Computed values

pristine (1̄11) facet of m-HfO₂, F atom (in F3Si; bonded to Si; one of 2 alike) of reacted SiF4 (split into F3Si (on Hf and O) and F (on Hf)), surface coverage 0.76 nm⁻² / PBEsol ΔSCF on r²SCAN+rVV10 geometries (remark: its lab check passed, but had no case like this; other products may be lower) / core-level F 1s binding energy (from the vacuum level of the adsorbate-free surface, calibrated to one measured line) 692.65 eV
amorphous Ga-Zn-O with Ga:Zn = 5:1, Ga atom (bonded to 5 O at 1.84 to 2.30 Å), no defects, quench #2 / r²SCAN with semicore states (remark: such values missed their lab check; a learned potential made the glass; the sign means little, as η is near 1) / quadrupole coupling C_Q of ⁷¹Ga -21.0 MHz
amorphous In₂O₃, O atom (bonded to 3 In; 3.95 Å from the defect) at interstitial H (charge +1; as a hydroxyl; nearest metals In at 2.6 Å, In at 2.7 Å, In at 2.8 Å, In at 2.9 Å and In at 3.1 Å) / HSE06 on r²SCAN geometries (remark: such values missed their lab check; a learned potential made the glass) / quadrupole coupling C_Q of ¹⁷O 4.11 MHz
bond-breaking step that turns adsorbed CH₂CH into adsorbed CH₂C plus hydrogen adatom on Co/Si-terminated CoSi(100) / harmonic transition-state theory on optB88-vdW//rev-vdW-DF2 (remark: the same calculation in rev-vdW-DF2 missed its lab check on barriers) / log10 of the forward rate constant in s⁻¹ (200 °C) 0.9 / log10 of the forward rate constant in s⁻¹ (300 °C) 3.1 / log10 of the forward rate constant in s⁻¹ (400 °C) 4.6 / log10 of the backward rate constant in s⁻¹ (300 °C, per site at unit coverages) 9.1
O₂* → 2 O* on the Si-terminated (101̄2) surface of TaSi₂ / harmonic transition-state theory on RPBE//rev-vdW-DF2 (remark: the surface itself rearranges; it probably has a faster way to split; no saddle, as the path falls straight to the products; a reactant or product has no intact minimum) / log10 of the backward rate constant in s⁻¹ (300 °C, per site at unit coverages) -27.1
the gas-phase ligand exchange CrO2Cl2 + Al(CH3)3 → CrO2(CH3)Cl + Al(CH3)2Cl / ωB97X-D3(BJ) / activation entropy at 298 K and 1 bar (from separated reactants, singlet path) -194.5 J/(mol K) / zero-point contribution to the activation enthalpy (from separated reactants, singlet path) 6.8 kJ/mol
(101)-oriented alpha-cristobalite SiO₂ with a silanol number of 4.9 OH/nm2 (all single silanols), reaction O-H* + Si2Cl6 → O-SiCl3* + SiHCl3 (first ligand exchange; SiCl3 = trichlorosilyl), slab area 1.63 nm² per cell / transition-state theory on rev-vdW-DF2//r²SCAN+rVV10 (remark: r2SCAN+rVV10 missed its lab check on barriers; a higher saddle may lie on the way) / log10 of the rate constant of crossing the barrier in s⁻¹ (from the adsorbed state, 300 °C) -0.3 / log10 of the rate constant of crossing the barrier in s⁻¹ (from the adsorbed state, 400 °C) 1.5
a free-standing (101) film of 3 cation layers cut from tetragonal (P42/nmc) Hf0.5Zr0.5O2, indexed on a 3.6 × 3.6 × 5.2 Å cell, Hf and Zr in alternate planes, in-plane lattice relaxed, with areas as cut, bare / LDA on r²SCAN+rVV10 geometries (remark: not checked against measurements) / energy of the crystal that it was cut from relative to the bulk monoclinic (P21/c) phase 84.7 meV per cation
SiMe4 adsorbed on bare monoclinic ZrO2(-111), molecular adsorption, coverage 0.75 nm⁻² / r²SCAN+rVV10 (remark: not checked against measurements) / adsorption energy (negative if bound) -0.67 eV
antipolar orthorhombic (Pbca) ZrO2 with B on 12.5% of the cation sites and compensating vacancies on 3.12% of the O sites, stress-free, one quasi-random Zr28B4O62 cell / r²SCAN+rVV10 / volume per cation site 33.60 Å³
ZrO₂ (polar orthorhombic Pca2₁) doped with Gd on 6.25% of the cation sublattice and charge-balanced by vacancies on 1.56% of O sites, (111)-oriented film, ε = 0% (biaxial), one Zr₃₀Gd₂O₆₃ special quasirandom structure, monodomain, x1 along the long cell axis, x3 along P referenced to fluorite / r2SCAN (remark: not checked against measurements) / elastic constant C11 336 GPa / elastic constant C22 376 GPa / elastic constant C33 383 GPa / elastic constant C23 131 GPa / elastic constant C13 107 GPa / elastic constant C12 137 GPa
Si(100)-(2×1):H with one H per dimer atom, reaction Si-H* + Ru(PhEt)(Et-chd) → Si-Ru(Et-chd)(PhEt·H)* (Ru(PhEt)(Et-chd) = (1-ethyl-1,4-cyclohexadiene)(ethylbenzene)ruthenium), simulation cell cross-section 1.18 nm² / HSE06-D3(BJ)//r²SCAN+rVV10 (remark: r2SCAN+rVV10 missed its lab check on barriers; a higher saddle may lie on the way; a lower path may exist; crowded by its periodic images) / activation barrier (from the adsorbed state) 1.05 eV / transition-state energy (relative to the separated reactants) 0.26 eV